| Compound | Case | Theory | Mean interatomic distance of the N-W bonds to the surface [Å] | Bader charge of the largest adsorbed moiety of a molecule, averaged over the molecules [e] | Supercell dipole moment change from the uninhibited surface, positive when the positive end points to the vacuum [e Å] |
|---|---|---|---|---|---|
| W(110), with half a layer of O in threefold hollows (2×1) | inhibitor layer of aniline (bound by aniline → C6H6N* + ½ H2), 1.70 nm² cell, 0.6 molecules per nm² | r2SCAN+rVV10 | 2.18 | -0.39 | 0.58 |